Calculated properties

1. stannite Cu2GeSe4Zn (I-42m): MACE-MPA-0 (machine-learned potential) (remark: without LO-TO splitting) maximum zone-center phonon frequency (no LO-TO splitting) 243 cm-1